Calculated properties

compound; symmetry; case; functional; remark; computed band gap [eV]
TaNbPd6; No. 187; -; DFT-HSE06; -; 0.0
S2I; No. 12; -; PBEsol+D3(BJ); -; 0.7
LaGaO; No. 129; -; DFT-HSE06; -; 0.0
Na2TeCl4Br2; No. 139; -; DFT-PBEsol; -; 2.0
Pb3Hf2S7; I4/mmm; -; SCAN+rVV10; -; 1.0
BaSrMgGa2As4; No. 8; -; HSEsol; -; 0.3
Sc3Ga2Al2N7; No. 160; -; vdW-DF2; -; 0.9
Mg2Ge2S3Se; No. 166; -; GW (G0W0@HSE06); -; 1.3
Fe2AgIn3; P4/mmm; -; DFT-r2SCAN; -; 0.0
L10 FeNi; No. 123; ε_[001] = +2.4%, uniaxial; DFT (LDA); -; 0.0
Ga6AsP5; C222; -1.6% uniaxial strain along [010]; DFT-HSE06; -; 2.0
CaMn2Bi2; No. 164; -; PBEsol+SOC; not the ground state; 0.0
Ba2PbMoO6; No. 12; -; DD-r2SCANH; -; 2.6
CsSrCaO6Br; No. 146; using the CsSrCaO6I cell parameters; DFT-HSE06; -; 3.2
TaAgCu4; F-43m; -; DFT-HSE06; -; 0.0
antiperovskite FeCo3N; -; -; HSE12; -; 0.0